## one Ru ad-atom on Ru(0001) covered by 1.0 ML of pseudomorphic W
DFT (PBEsol) results
remark: the same calculation in r2SCAN+rVV10 missed its lab check on metal adatoms; the added element's arrangement is assumed
energy of adsorption from the free atom (negative for stable adsorption): -7.518 eV

## individual molybdenum adatom on a two-monolayer pseudomorphic cobalt film on Cu(100)
DFT (PBEsol) results
remark: the same calculation in r2SCAN+rVV10 missed its lab check on metal adatoms; functionals disagree on its spin; the added element's arrangement is assumed
energy of adsorption from the free atom (negative for stable adsorption): -5.257 eV

## isolated Ru adatom on W(110) with 25% Ta in the top layer
RPBE results
remark: the same calculation in r2SCAN+rVV10 missed its lab check on metal adatoms; the added element's arrangement is assumed
energy of adsorption from the free atom (negative for stable adsorption): -6.266 eV

## a single Cu adatom on Mo(110) with Cr in a quarter of its top layer
r2SCAN+rVV10 results
remark: this method missed its lab check on metal adatoms; the added element's arrangement is assumed
energy of adsorption from the free atom (negative for stable adsorption): -3.776 eV